Q: What does r²SCAN with HSE06 band edges give for a film of crystalline NbTiN$_{2}$ on amorphous HfSiO$_{4}$, interfacial oxygen 4.5 nm⁻² (remark: a learned potential made the glass; doubtful)?
A: The p-type Schottky barrier height is 3.597 eV.

Task: estimate the r²SCAN with hybrid band edges result for amorphous P$_{0.7}$La$_{0.3}$O$_{2.2}$/4H-SiC (remark: a learned potential made the glass).
Answer: valence band offset (barrier for holes from the semiconductor into the insulator) 2.033 eV